First-principles data

Crystal  Symmetry  Functional  Result
ZrVO4  I41/a  r2SCAN+U  average Bader volume of Zr 9.7 Å3; average Bader volume of V 7.5 Å3; average Bader volume of O 11.7 Å3
AsIn$_{4}$Se$_{3}$  I4/mmm  r2SCAN+rVV10  average Bader volume of In 20.1 Å3; average Bader volume of As 27.4 Å3; average Bader volume of Se 28.2 Å3
intermetallic WFe$_{5}$  F-43m  r2SCAN meta-GGA  average Bader volume of W 16.7 Å3; average Bader volume of Fe 11.5 Å3
ordered Sr$_{0.5}$Ca$_{0.5}$Te  P6$_{3}$/mmc  r2SCAN+rVV10  average Bader volume of Sr 21.4 Å3; average Bader volume of Ca 14.9 Å3; average Bader volume of Te 51.0 Å3
BrC$_{5}$O$_{5}$Tc  Pnma  r2SCAN+rVV10  average Bader volume of Tc 12.9 Å3; average Bader volume of C 10.0 Å3; average Bader volume of O 19.1 Å3; average Bader volume of Br 37.3 Å3
strontium aluminum silicide (Sr$_{7}$Al$_{4}$Si$_{9}$)  Fmm2  r2SCAN meta-GGA  average Bader volume of Sr 20.6 Å3; average Bader volume of Al 13.5 Å3; average Bader volume of Si 34.0 Å3
Ge$_{3}$NZr$_{5}$  P6$_{3}$/mcm  r2SCAN meta-GGA  average Bader volume of Zr 14.6 Å3; average Bader volume of Ge 23.8 Å3; average Bader volume of N 12.3 Å3
intermetallic NbVMoRu  P4mm  r2SCAN meta-GGA  average Bader volume of Nb 13.6 Å3; average Bader volume of V 10.4 Å3; average Bader volume of Mo 17.4 Å3; average Bader volume of Ru 18.8 Å3
C$_{3}$H$_{8}$MgN$_{2}$O$_{6}$  P2$_{1}$2$_{1}$2$_{1}$  r2SCAN+rVV10  average Bader volume of N 13.8 Å3; average Bader volume of H 4.3 Å3; average Bader volume of Mg 4.6 Å3; average Bader volume of C 6.3 Å3; average Bader volume of O 16.4 Å3
intermetallic ZrCo$_{4}$Zn$_{8}$  I4/mmm  r2SCAN meta-GGA  average Bader volume of Zr 15.1 Å3; average Bader volume of Co 12.9 Å3; average Bader volume of Zn 13.6 Å3
C$_{14}$H$_{20}$N$_{2}$O$_{2}$  P2$_{1}$/c  r2SCAN+rVV10  average Bader volume of C 8.6 Å3; average Bader volume of H 6.5 Å3; average Bader volume of O 13.0 Å3; average Bader volume of N 11.8 Å3
La$_{3}$N$_{2}$Sb  Pmmn  r2SCAN meta-GGA  average Bader volume of La 22.3 Å3; average Bader volume of Sb 46.6 Å3; average Bader volume of N 17.1 Å3